[r²SCAN+D3(BJ)-ATM+SOC] MgLaSn (space group P31m), neutral Sn interstitial, 27-atom cell: density of states N(E) averaged over approximately EF ± 0.4 eV = 0.530 states/eV per atom
[r2SCAN meta-GGA] MgMnCu2S4 (space group I-42m, #121), In-on-Cu substitution (In_Cu), 1 in 8: density of states N(E) averaged over approximately EF ± 0.4 eV = 0.389 states/eV per atom, electron spin polarization in an energy window around EF = 77.69 %, net spin magnetisation per cell = 14 μ_B, max. atomic spin moment ms = 3.941 μ_B
[DFT (PBEsol)] plutonium trihydride (PuH3) (space group P63/mmc, #194) (remark: not the ground state): density of states N(E) averaged over approximately EF ± 0.4 eV = 1.308 states/eV per atom, electron spin polarization in an energy window around EF = 96.77 %, max. atomic spin moment ms = 3.946 μ_B
[SCAN+rVV10] TaNb2WS8 (space group Pmm2, #25): density of states N(E) averaged over approximately EF ± 0.4 eV = 0.500 states/eV per atom
[DFT (PBEsol)] Mn4Ir2Co4CuAuAl4 (space group I-42m, #121): density of states N(E) averaged over approximately EF ± 0.4 eV = 0.512 states/eV per atom, electron spin polarization in an energy window around EF = 27.54 %, max. atomic spin moment ms = 3.120 μ_B, ΔH_mix relative to Mn2IrCo2CuAl2 (P-4m2) and Mn2IrCo2AuAl2 (P-4m2) = -2.912 meV per atom
[SG4] La2Zn4Al3Si (space group P-4m2), neutral Al vacancy (5-fold site), 40-atom cell: density of states N(E) averaged over approximately EF ± 0.4 eV = 0.337 states/eV per atom
[r2SCAN meta-GGA] Fe6Si (space group R-3m, #166), Co-on-Fe substitution (Co_Fe) (next to 8 Fe), 1 in 24: density of states N(E) averaged over approximately EF ± 0.4 eV = 0.577 states/eV per atom, electron spin polarization in an energy window around EF = -36.66 %, net spin magnetisation per cell = 58.82 μ_B, max. atomic spin moment ms = 2.736 μ_B
[vdW-DF-cx] ZrMo2ReS8 (space group Pmm2, #25), Bi-on-Mo substitution (Bi_Mo) (site 2 of 2), 1 in 4: density of states N(E) averaged over approximately EF ± 0.4 eV = 0.399 states/eV per atom
[r2SCAN meta-GGA] LaAg8Te6 (space group R-3): density of states N(E) averaged over approximately EF ± 0.4 eV = 0.396 states/eV per atom
[DFT-LDA] Ag14GaGe (space group Amm2): density of states N(E) averaged over approximately EF ± 0.4 eV = 0.285 states/eV per atom
[MS0] Ta5Se2, neutral Se monovacancy (V_Se) in a sheet, 28-atom cell: density of states N(E) averaged over approximately EF ± 0.4 eV = 0.648 states/eV per atom
[HSEsol] Ba3Cu4P4 (space group P-3m1, #164), As-on-P substitution (As_P) (3-fold site), 1 in 12: density of states N(E) averaged over approximately EF ± 0.4 eV = 0.320 states/eV per atom